{"compound": "amorphous In-Ga mixed oxide with a molar In-to-Ga ratio of 1:1", "system": "O atom (bonded to 2 In at 2.00 to 2.04 Å), quenched structure 4, no defects", "method": "r2SCAN", "remark": "such values missed their lab check; a learned potential made the glass", "¹⁷O quadrupolar coupling constant C_Q [MHz]": 5.78, "EFG tensor asymmetry": 0.60}
{"compound": "the gas-phase dissociation AlMe2(hfac) → AlMe2 + hfac", "system": "hfac: hexafluoroacetylacetonato", "method": "ωB97M-V//ωB97X-D3(BJ)", "remark": "not checked against measurements", "bond dissociation energy (BDE) at 0 K [eV]": 6.06}
{"compound": "gas-phase silylation reaction MoO₂F₂ + SiH₂Cl₂ → MoO₂(SiHCl₂)F + HF", "method": "ωB97X-D3(BJ)", "distance between the Mo and F atoms of the reacting bond in the first reactant [angstrom]": 1.84, "Mayer bond order of the first reactant's reacting molybdenum–fluorine bond": 0.82, "q(Mo) (Hirshfeld, reactant 1) [e]": 1.10, "reacting H-Si bond distance in reactant 2 [angstrom]": 1.47, "MBO of the reacting H–Si bond in reactant 2": 0.94}
{"compound": "gas-phase dissociative electron attachment e⁻ + SiF3(NEtMe) → SiF2(NEtMe) + F⁻", "method": "PBE0-D3(BJ)//ωB97X-D3(BJ)", "remark": "not checked against measurements", "reaction threshold energy from thermochemistry at 0 K [eV]": 3.49}
{"compound": "Si3 Ti5", "space_group": "P6₃/mcm, #193", "system": "Ti_Si–Si_i defect pair, lowest-energy configuration found", "method": "r²SCAN + dilute-defect thermodynamics", "remark": "not checked against measurements; uses lower magnetic states in which it wasn't relaxed", "effective defect formation energy E_f,eff from the local Arrhenius slope of concentration at 300 °C, stoichiometric compound [eV]": 2.74, "E_f^eff (300 °C, 0.2 at.% excess Si) [eV]": 3.71, "E_f^eff (300 °C, 0.2 at.% excess Ti) [eV]": 2.14}
{"compound": "α-quartz SiO2", "space_group": "P3221", "system": "Al on Si's site next to Ge on Si's site, charge 0, spin 1/2, about C1 symmetry, nucleus: Si with 4 O at 1.60 to 1.62 Å, 3.89 Å from the atom with the most spin", "method": "HSE06", "remark": "HSE06, which gave the structure, may spread the hole too far; the isotropic part lacks core polarization", "smallest-magnitude principal value of the ²⁹Si hyperfine tensor [MHz]": 5.96, "median-magnitude eigenvalue of A(²⁹Si) [MHz]": 7.86, "largest-magnitude principal value of the ²⁹Si hyperfine tensor [MHz]": 8.12}
{"compound": "Si₀.₅Ge₀.₅(100)-(2×1), with one H on each dimer atom", "system": "etch step (*Ge)2(*GeH)SiH + H2O(g) → (*Ge)2SiH(OH) + *GeH2 (H2O breaking the Si-Ge dimer bond), initial first coordination shell of one Si: H at 1.49 Å and Ge at 2.38, 2.39, 2.44 Å, in-plane cell area 1.22 nm²", "method": "ωB97M-V//r²SCAN+rVV10", "remark": "r2SCAN+rVV10 missed its lab check on barriers; one random arrangement of the alloy", "E(TS) − E(adsorbed state) [eV]": 1.25, "ETS relative to the separated reactants [eV]": 1.06, "transition-state energy relative to the final state, ETS − EFS [eV]": 1.81, "effective barrier, defined as the largest rise from any state to a later state [eV]": 1.25}
{"compound": "a free-standing (112) film of 8 cation layers cut from tetragonal (P42/nmc) Hf0.5Zr0.5O2", "system": "indexed on a 3.6 × 3.6 × 5.2 Å cell, Hf and Zr in alternate planes, with 4 H2O taken up on each face per 37 Å² cell", "method": "r²SCAN+rVV10", "remark": "not checked against measurements; it may have no barrier to the lower form; sensitive to the arrangement of H; only metastable", "size of the vacuum-level shift from one face to the other [eV]": 0.00}
{"compound": "an isolated pair of neutral H and Ti atoms", "system": "lowest electronic state found, spin-unrestricted", "method": "scalar-relativistic ωB97M-V", "remark": "unlike r2SCAN's", "twice the total spin projection (2S_z) at 0.45 Å": 1, "twice the total spin projection (2S_z) at 0.5 Å": 1, "twice the total spin projection (2S_z) at 0.6 Å": 1, "twice the total spin projection (2S_z) at 0.9 Å": 1, "twice the total spin projection (2S_z) at 1 Å": 1, "twice the total spin projection (2S_z) at 1.1 Å": 1}
{"compound": "Ru(C6H6)(chd) adsorbed on Ru(0001) precovered with 10.1 H per nm²", "system": "1.59 nm² cell, chd: 1,3-cyclohexadiene", "method": "r²SCAN+rVV10//rev-vdW-DF2", "remark": "the same calculation in rev-vdW-DF2 missed its lab check on clean surfaces; the search may have missed a lower arrangement of the layer", "surface binding energy of the adsorbate, Eb (negative if bound) [eV]": -1.83, "shift in adsorption energy vs. the clean surface (positive if weaker) [eV]": 0.32}
{"compound": "orthorhombic (Pca2_1) Hf₀.₅Zr₀.₅O₂(001) ferroelectric capacitor with Nb-terminated NbN(111) electrodes at zero bias", "system": "8 cation layers, ordered alloy, rock-salt NbN strained to match the film, abrupt interfaces, single domain, polarization referenced to cubic fluorite", "method": "TASK on r²SCAN+rVV10 geometries", "remark": "the same calculation in r2SCAN+rVV10 missed its lab check; an electrode reconstructed; includes any change in the interface's bonding", "ΔφBn on switching P from pointing toward the electrode to pointing away from it [eV]": 0.80}
{"compound": "gaseous TeCl(NCO)", "system": "name: chloro(isocyanato)tellurium", "method": "ωB97M-V//ωB97X-D3(BJ)", "weight of Te-centered 5p orbitals in the relaxed anion's excess-electron orbital [%]": 84, "weight of Cl-centered 3p orbitals in the relaxed anion's excess-electron orbital [%]": 9, "root-mean-square (RMS) radius of the orbital occupied by the extra electron in the geometry-optimized anion [angstrom]": 1.9}
{"compound": "third transition state in the aqueous cleavage of the Ge-O bond of GeF3-OSiH3 (a cluster model of SiGe's oxide) by HF", "system": "3 further explicit waters, etchant at 1 mol/L, associative path; at this point: H transfer", "method": "B3LYP-D4/C-PCM", "distance between the central Ge and the leaving O [angstrom]": 1.914, "absolute value of the imaginary frequency [cm^-1]": 439}
{"compound": "O-deficient orthorhombic Pca2_1 Hf₀.₂₅Zr₀.₇₅O₂ with uncompensated vacancies on 4.69% of the O sites", "system": "at zero stress, single quasirandom Zr₂₄Hf₈O₆₁ supercell without domain walls, tensor axes: 1 long axis, 3 along P (P = 0 in fluorite)", "method": "HSE06", "remark": "not checked against measurements", "33 component of the piezoelectric stress tensor e [C/m²]": -1.82, "31 component of the piezoelectric stress tensor e [C/m²]": -1.65, "32 component of the piezoelectric stress tensor e [C/m²]": -1.60, "15 component of the piezoelectric stress tensor e [C/m²]": -0.26, "24 component of the piezoelectric stress tensor e [C/m²]": 0.61}
{"compound": "bare Co(0001)", "system": "surface Co atom (bonded to 9 Co, and to Al of the adsorbate; level with the adsorbate-free surface's top heavy atom; one of 3 alike) beside reacted AlMe3 (split into CH3Al (on Co) and 2 × CH3 (on Co)), coverage 1.19 per nm²", "method": "PBEsol ΔSCF on r²SCAN+rVV10 geometries", "remark": "its lab check passed, but had no case like this; other products may be lower; about the mean of a spin-split line", "EB(Co 2p3/2) − EB(substrate Co 2p3/2) [eV]": -0.16}
{"compound": "gas-phase electron-impact dissociative ionization Si(SiH₃)F₂ + e⁻ → F⁺ + Si(SiH₃)F + 2e⁻", "method": "ωB97M-V//ωB97X-D3(BJ)", "remark": "not checked against measurements", "reaction threshold energy from thermochemistry at 0 K [eV]": 22.70}
{"compound": "interstitial H near the interface of amorphous Al2O3 on amorphous In3GaZn2O8", "system": "3.6 Å into the amorphous In3GaZn2O8 from interface 2, bonded to 1 O at charge +1, bonded to 1 In + 1 Zn at charge -1, Fermi level at the VBM of amorphous In3GaZn2O8, against H2 molecules", "method": "r2SCAN", "remark": "one site in one model; not checked against measurements", "formation energy of the +1 charge state [eV]": -2.11, "formation energy of the -1 charge state [eV]": 2.07}
{"compound": "gaseous Ti(NMe2)(OH)2", "system": "name: (dimethylamido)dihydroxotitanium", "method": "binary-encounter-Bethe (BEB) theory on Hartree-Fock orbitals with an ωB97M-V threshold", "remark": "not checked against measurements; Hartree-Fock's electronic state may differ from DFT's", "electron-impact TICS at 8 eV [Å²]": 0.159, "electron-impact TICS at 10 eV [Å²]": 0.484, "electron-impact TICS at 12 eV [Å²]": 0.898, "electron-impact TICS at 15 eV [Å²]": 2.07, "electron-impact TICS at 20 eV [Å²]": 5.02, "electron-impact TICS at 30 eV [Å²]": 9.60}
{"compound": "otherwise H-covered Ge(110)", "system": "reaction SiH2Cl2(g) → SiH2Cl* + Cl* (dissociative adsorption) at two bonded surface atoms (bare Ge and bare Ge), 1.36 nm² cell", "method": "transition-state theory on HSE06-D3(BJ)//r²SCAN+rVV10", "remark": "r2SCAN+rVV10 missed its lab check on barriers", "log10 r (r in s⁻¹ per free site), from the gas phase at 1 Torr and 300 °C": 0.9, "log10 r (r in s⁻¹ per free site), from the gas phase at 1 Torr and 400 °C": 1.0, "log10 r (r in s⁻¹ per free site), from the gas phase at 1 Torr and 500 °C": 1.0, "log10 of the rate coefficient in s⁻¹ for crossing the barrier out of the adsorbed state at 300 °C": 7.8, "log10 of the rate coefficient in s⁻¹ for crossing the barrier out of the adsorbed state at 400 °C": 8.4, "log10 of the rate coefficient in s⁻¹ for crossing the barrier out of the adsorbed state at 500 °C": 8.8}
{"compound": "magnesium- and silicon-codoped wurtzite AlN, with 16.7% and 16.7% of cation sites occupied, respectively", "system": "(0001)-oriented film at 0% biaxial strain, single Al₃₂Mg₈Si₈N₄₈ special quasirandom structure", "method": "r²SCAN+rVV10", "remark": "not checked against measurements", "a lattice parameter [angstrom]": 3.116, "c-axis lattice constant [angstrom]": 4.983}
{"compound": "addition reaction MoO₂F₂ + HCl → MoO(OH)ClF₂ in the gas phase", "method": "ωB97M-V//ωB97X-D3(BJ)", "Eckart tunneling correction factor for the highest transition state at 100 °C": 2, "Eckart tunneling correction factor for the highest transition state at 200 °C": 1.5, "Eckart tunneling correction factor for the highest transition state at 300 °C": 1.3, "Eckart tunneling correction factor for the highest transition state at 400 °C": 1.2}
{"compound": "the reactant complex of the gas-phase reaction HN(CH3)2 + cyclo[OSiH2OSiH2] → CH3N(CH3)SiH2OSiH2OH", "system": "singlet; second reactant: a molecular model of a siloxane ring of two Si; surface modeled: silica", "method": "ωB97X-D3(BJ)", "hydrogen–nitrogen distance for the bond that the reaction cleaves [angstrom]": 1.02, "H-N Mayer bond order (bond broken by the reaction)": 0.95, "silicon–oxygen distance for the bond that the reaction cleaves [angstrom]": 1.71, "Si-O Mayer bond order (bond broken by the reaction)": 0.97, "hydrogen–oxygen distance for the bond that the reaction forms [angstrom]": 2.53, "bond order (Mayer) of the H–O bond formed on going from reactants to products": 0.00}
{"compound": "gas-phase reaction SiCl3(NEt2) → SiHCl3 + EtN=CHMe", "method": "PBE0-D3(BJ)", "remark": "not checked against measurements", "reaction enthalpy at 298 K [kJ mol⁻¹]": 155.7, "reaction entropy ΔSr (298 K, 1 bar) [J/(mol K)]": 179}
{"compound": "Si(100)-(2×1) slab with one NH₂ at the same end of every dimer in a row and one H at the opposite end", "system": "surface N atom (bonded to 2 H and Si, and to Mg of the adsorbate; level with the adsorbate-free surface's top heavy atom; one of 2 alike) beside intact adsorbed MgCp2, adsorbed at a surface density of 0.85 × 10¹⁴ per cm²", "method": "HSE06 ΔSCF on r²SCAN+rVV10 geometries", "remark": "its lab check passed, but had no case like this; partly dissociated, with a bond stretched by over 18%", "N 1s core ionization energy (relative to the vacuum level of the surface with no adsorbate, calibrated using one experimental peak) [eV]": 402.68}
{"compound": "the gas-phase dissociation CoBr⁺ → Co + Br⁺", "method": "ωB97M-V//ωB97X-D3(BJ)", "remark": "not checked against measurements; the double hybrid and the other functionals disagree; includes a large, rough spin-orbit shift", "dissociation energy D_0 [eV]": 6.64}
{"compound": "hydrogenated amorphous silicon carbonitride (SiCN:H) with 21% H (modelled as Si46N32C26H28)", "system": "reaction Si-H + H2O → Si-OH + H2 of one molecule with one Si-H bond, at one 1.49 Å bond picked for a low transition state and for a low product, with the attacked Si bonded to 1 H and 3 N, and the leaving H to 1 Si", "method": "transition-state theory on r²SCAN+rVV10", "remark": "not checked against measurements; the glass is a bond-switching model; no tunnelling or back reaction", "log10(A/s⁻¹) at 25 °C (ZPE term included in A)": 13.7, "log10(A/s⁻¹) at 400 °C (ZPE term included in A)": 12.6, "log10(A/s⁻¹) at 900 °C (ZPE term included in A)": 12.2}
{"compound": "bilayer of α-In2Se3-type Ga2S3 (fourfold side down) on α-In2Se3-type Ga2S3 (fourfold side up) sliding from AcBbA BcCaB to AcBbA CaAbC stacking", "system": "registry given bottom first, anions in caps", "method": "rev-vdW-DF2", "remark": "not checked against measurements; sensitive to the choice of valence shells; a change to the β form may be easier than sliding", "E_barrier for interlayer sliding [meV per unit cell]": 14.10, "interlayer sliding barrier per unit area [meV/Å²]": 1.245}
{"compound": "initially bare monoclinic HfO2(-111), then modified (O replaced by 2 Br: 3.1 per nm²)", "system": "recoil ejection of Br from the surface, single trajectory, topmost Br bonded to 1 surface Hf atom and given 4.961 eV of kinetic energy along the outward normal, 1.31 nm² supercell, T = 0 K", "method": "r²SCAN molecular dynamics", "remark": "the fragment may still share charge with the slab where its flight was stopped", "restoring force on the bromine atom at t = 15.94 fs [eV/Å]": 1.81, "restoring force on the bromine atom at t = 33.5 fs [eV/Å]": 1.51, "restoring force on the bromine atom at t = 51.5 fs [eV/Å]": 1.16, "restoring force on the bromine atom at t = 72.5 fs [eV/Å]": 0.79, "restoring force on the bromine atom at t = 93.49 fs [eV/Å]": 0.53}
{"compound": "P42/nmc-phase HfO₂ with 6.25% Si cation substitution and uncompensated vacancies on 3.12% of the O sites", "system": "fully relaxed, single Hf₃₀Si₂O₆₂ SQS", "method": "r2SCAN", "remark": "the same calculation in r2SCAN+rVV10 missed its lab check", "total energy relative to the ferroelectric orthorhombic phase (Pca21) [meV per formula unit]": 4.1}
{"compound": "GaN(0001) covered by 3/4 ML OH + 1/4 ML H₂O at Ga atop sites", "system": "band of the torsion of OH2 bonded to Ga (the 2nd highest in wavenumber of 3 such; one mode per cell), simulation cell of 1.0 nm²", "method": "rev-vdW-DF2", "remark": "the slab has an unscreened polarization field", "vibrational frequency in the harmonic approximation [cm^-1]": 802}
{"compound": "the gas-phase ion-pair formation e⁻ + NbF4 → NbF3⁺ + F⁻ + e⁻", "method": "PBE0-D3(BJ)//ωB97X-D3(BJ)", "remark": "not checked against measurements", "reaction threshold energy from thermochemistry at 0 K [eV]": 10.72}
{"compound": "gas-phase reaction Ta(NtBu)(NEtMe)3 + SiH4 → Ta(NtBu)H(NEtMe)2 + SiH3(NEtMe)", "method": "PBE0-D3(BJ)", "remark": "not checked against measurements", "reaction enthalpy at 298 K [kJ mol⁻¹]": 49.9, "reaction entropy ΔSr (298 K, 1 bar) [J/(mol K)]": 55}